Simulation summary

| formula | system | method | remark | min E_seg vs. substitutional solute in bulk MoSi2 (E_seg < 0: segregation favored) [eV] |
|---|---|---|---|---|
| B substituting for Si at the (114)[1-10] symmetric tilt grain boundary in C11b MoSi2 | one solute atom per 0.81 nm² | r2SCAN | not checked against measurements | -1.54 |